DFT results

Within r²SCAN+rVV10, matlockite-type BaClF is found to have a formation energy per atom of -3.71 eV/atom.
K$_2$PdSe$_{10}$ (Pbam) was studied in LAK, where its formation energy per atom equals -0.45 eV/atom.
Within r²SCAN+rVV10, MgCu2-type ZrV$_2$ is found to have a formation energy per atom of 0.07 eV/atom.
Within r²SCANh, BaSn2S5 (Pccn) is found to have a formation energy per atom of -1.03 eV/atom.
When SrS (Fm-3m) is measured, the formation enthalpy is -452.3 kJ/mol (298 K). rock-salt SrS (Fm-3m) was studied in LAK, where its formation energy per atom equals -2.45 eV/atom.
Within revPBE, spinel CdCr$_2$O$_4$ is found to have a formation energy per atom of -1.61 eV/atom.
Within optB86b-vdW, Bi3O4Cl (C2/c) is found to have a formation energy per atom of -1.37 eV/atom.
Experiment gives SeCl4 (C2/c) a formation enthalpy of -188.7 kJ/mol (298 K). Within DFT (r2SCAN), beta-SeCl$_4$ is found to have a formation energy per atom of -0.44 eV/atom.
Experimentally, TaSi2 (P6422) has a formation enthalpy of -119.3 kJ/mol (hexagonal). Within vdW-DF-cx, C40 TaSi2 (P6422) is found to have a formation energy per atom of -0.53 eV/atom.
Within r²SCAN0, K3GdF6 (P21/c) is found to have a formation energy per atom of -3.59 eV/atom.
BaSm$_2$CuO$_5$ (Pnma) was studied in B3LYP, where its formation energy per atom equals -2.89 eV/atom.
As measured, FeS2 (Pa-3) has a formation enthalpy of -178.2 kJ/mol, or -0.6156 eV/atom. pyrite FeS$_2$ (Pa$\bar{3}$) was studied in PBE0, where its formation energy per atom equals -0.45 eV/atom.
Within r²SCANh, orthorhombic perovskite NaMnF$_3$ is found to have a formation energy per atom of -3.03 eV/atom.
In the lab, FeI2 (P-3m1) shows a formation enthalpy of -105 kJ/mol, or -0.363 eV/atom (298 K). FeI2 (P-3m1) was studied in DFT (PBE), where its formation energy per atom equals -0.09 eV/atom.
Measurements on MgO (Fm-3m) find a formation enthalpy of -143.9 kcal/mol (rock salt). Within BEEF-vdW, MgO (Fm$\bar{3}$m) is found to have a formation energy per atom of -2.75 eV/atom.
Within r²SCAN+D3, RbTi$_2$(PO$_4$)$_3$ (R$\bar{3}$c) is found to have a formation energy per atom of -2.81 eV/atom.